[rev-vdW-DF2//r2SCAN+rVV10] clean Si(001)-(2×1) with a top layer of As, reaction N (adatom) + As (top layer) → N (top layer) + As (adatom) (incorporation of an adatom), 2.36 nm² cell (remark: not checked against measurements): incorporation energy E_inc, negative for favourable incorporation = -1.10 eV